Calculated properties

formula & system & method & remark & In 3d5/2 chemical shift referenced to the substrate's own In 3d5/2 line [eV] \\
\hline
bare (110) face of InP & surface In atom (bonded to 3 P, and to Cl of the adsorbate; 0.3 Å below the adsorbate-free surface's top heavy atom) beside reacted Si2Cl6 (split into Cl5Si2 (on P) and Cl (on In)), surface coverage 0.68 nm⁻² & HSE06 ΔSCF on r²SCAN+rVV10 geometries & its lab check passed, but had no case like this; other products may be lower & 0.08 \\